Within HSE06+TS, TeBr2 (No. 1) (scheme: MBD, parts: chains) is found to have a TS-corrected HSE06 chain–chain binding energy E_bind of 111 meV/Å.